## ScCo2SiB (I4mm, tetragonal)
r2SCAN meta-GGA results
shear modulus: 126 GPa
Young's modulus: 310 GPa
Poisson ratio: 0.23
density: 5.77 g/cm³
hydrostatic bulk modulus: 189 GPa
universal anisotropy index: 0.22

## GaHfTe (P4/nmm, tetragonal)
r2SCAN meta-GGA results
shear modulus: 59.2 GPa
Young's modulus: 146 GPa
Poisson ratio: 0.24
density: 9.70 g/cm³
hydrostatic bulk modulus: 90.5 GPa
universal anisotropy index: 0.65

## PbB5O7F3 (Cmc2_1, orthorhombic)
r2SCAN meta-GGA results
shear modulus: 28.3 GPa
Young's modulus: 68.0 GPa
Poisson ratio: 0.20
density: 4.01 g/cm³
hydrostatic bulk modulus: 32.8 GPa
universal anisotropy index: 7.0

## Zr4AgAuN2 (Amm2, orthorhombic)
r2SCAN meta-GGA results
shear modulus: 77.3 GPa
Young's modulus: 200 GPa
Poisson ratio: 0.30
density: 8.99 g/cm³
hydrostatic bulk modulus: 164 GPa
universal anisotropy index: 0.73

## Al2CrO5 (C2/c, monoclinic)
r2SCAN+U results
shear modulus: 136 GPa
Young's modulus: 341 GPa
Poisson ratio: 0.25
density: 4.25 g/cm³
hydrostatic bulk modulus: 229 GPa
universal anisotropy index: 0.17

## NbFeCo (Imma)
r2SCAN meta-GGA results
shear modulus: 87.3 GPa
Young's modulus: 226 GPa
Poisson ratio: 0.29
density: 8.54 g/cm³
hydrostatic bulk modulus: 180 GPa
universal anisotropy index: 0.18

## Cu4InGa (F-43m, cubic)
r2SCAN meta-GGA results
shear modulus: 50.0 GPa
Young's modulus: 132 GPa
Poisson ratio: 0.32
density: 8.78 g/cm³
hydrostatic bulk modulus: 122 GPa
universal anisotropy index: 0.14

## HfSnS3 (Pnma, orthorhombic)
r2SCAN+rVV10 results
shear modulus: 21.3 GPa
Young's modulus: 52.6 GPa
Poisson ratio: 0.23
density: 5.52 g/cm³
hydrostatic bulk modulus: 30.1 GPa
universal anisotropy index: 1.5
observed: density 5.578 g/cm³ (orthorhombic, calculated from X-ray cell)

## Mg2HgS3 (Fdd2)
r2SCAN meta-GGA results
shear modulus: 18.8 GPa
Young's modulus: 51.0 GPa
Poisson ratio: 0.36
density: 4.04 g/cm³
hydrostatic bulk modulus: 59.0 GPa
universal anisotropy index: 1.3

## Y3ScMg6 (P2_1/m, monoclinic)
r2SCAN meta-GGA results
shear modulus: 25.6 GPa
Young's modulus: 64.3 GPa
Poisson ratio: 0.26
density: 2.95 g/cm³
hydrostatic bulk modulus: 43.9 GPa
universal anisotropy index: 3.0

## Y3Rh4P4 (Immm)
r2SCAN meta-GGA results
shear modulus: 78.1 GPa
Young's modulus: 202 GPa
Poisson ratio: 0.29
density: 7.37 g/cm³
hydrostatic bulk modulus: 160 GPa
universal anisotropy index: 0.18

## KAuI4 (P2_1/c, monoclinic)
r2SCAN+rVV10 results
shear modulus: 5.5 GPa
Young's modulus: 14.7 GPa
Poisson ratio: 0.34
density: 5.34 g/cm³
hydrostatic bulk modulus: 14.6 GPa
universal anisotropy index: 1.1

## MnCo3Al4 (P4/mmm, tetragonal)
r2SCAN meta-GGA results
shear modulus: 109 GPa
Young's modulus: 261 GPa
Poisson ratio: 0.19
density: 5.94 g/cm³
hydrostatic bulk modulus: 141 GPa
universal anisotropy index: 0.75

## MgMnHfS4 (Imma, orthorhombic)
r2SCAN meta-GGA results
shear modulus: 25.5 GPa
Young's modulus: 68.4 GPa
Poisson ratio: 0.34
density: 4.29 g/cm³
hydrostatic bulk modulus: 71.2 GPa
universal anisotropy index: 1.2

## Pd3Bi2S2 (I2_13, cubic)
r2SCAN meta-GGA results
shear modulus: 15.2 GPa
Young's modulus: 42.6 GPa
Poisson ratio: 0.40
density: 9.02 g/cm³
hydrostatic bulk modulus: 72.3 GPa
universal anisotropy index: 0.28

## In2AlF5 (C2/c, monoclinic)
r2SCAN+rVV10 results
shear modulus: 15.9 GPa
Young's modulus: 39.6 GPa
Poisson ratio: 0.25
density: 4.88 g/cm³
hydrostatic bulk modulus: 24.0 GPa
universal anisotropy index: 3.3